Compound	Space group	Case	Method	Remark	Surface energy [J/m2]
Sr5Si2N6	C2/c	(112) face	r2SCAN	-	1.0
copper gallium oxide CuGa5O8	F-43m	(111) face	r2SCAN	-	1.0
CdSiP2	Pna21	(010) surface	r2SCAN+rVV10	-	0.8
protactinium aluminum carbide PaAlC2	P3m1	(10-11) face	r2SCAN	may be polar	1.3
calcium indium oxide Ca7In2O10	P-1	(-221) face	r2SCAN	-	0.8
SnZnHgCuLi3SiS8	P2	(110) face	r2SCAN	-	0.5
SnSr4TeSe	I2_12_12_1	(100) face	r2SCAN+rVV10	may be polar	0.8
Os-Ir compound OsIr2	Immm	(010) face	r2SCAN	-	3.2
ordered K0.5Na0.5LaVO4	P2_1/m	(10-1) face	r2SCAN	perhaps lowered by a distortion	0.7
potassium molybdenum oxide K2Mo2O7	P-1	(012) face	PBEsol	-	0.2
Be2AsBr	I-42d	(101) face	r2SCAN+rVV10	-	0.6
Nb-Ru compound Nb5Ru3	Im-3m	(321) face	r2SCAN	-	2.6
lutetium indium oxide LuIn3O6	Ia-3	(111) face	r2SCAN	-	1.0
strontium tin oxide Sr6SnO8	Fm-3m	(210) face	r2SCAN	-	1.0
magnesium niobium nitride MgNb35N18	Cm	(110) face	r2SCAN	-	3.0
hafnium zirconium phosphide HfZr2P	P4_2/n	(201) face	r2SCAN	-	2.0
LiHfRh4Ga2	P4/mmm	(112) surface	r2SCAN	-	1.9
thallium dysprosium sulfide TlDyS2	R-3m	(0001) face, different surface termination	r2SCAN+rVV10	may be polar	0.9
Ta-Mn-Co compound Ta2MnCo3	R-3m	(20-25) face	r2SCAN	-	2.8
W-Ru compound WRu3	P6_3/mmc	(20-21) face	r2SCAN	-	3.0
K3Gd3O5NH	Cm	(10-1) surface	r2SCAN	-	0.6
cesium calcium oxide CsCa3O	Amm2	(001) face	r2SCAN	-	0.1
Li4Hg16Zn13Mn2Se32	Cmm2	(001) surface	r2SCAN+rVV10	-	0.5
barium strontium ruthenium oxide Ba3SrRu2O9	P6_3/mmc	(0001) face	r2SCAN	may be polar	1.1